IrLaGeO in No. 129, without: Ir; PBE, intrinsic part, bands filled at 300 K; spin Hall conductivity in PBE: 19 ħ/e S/cm; spin Hall conductivity in PBE with the spin along its own flow: 10 ħ/e S/cm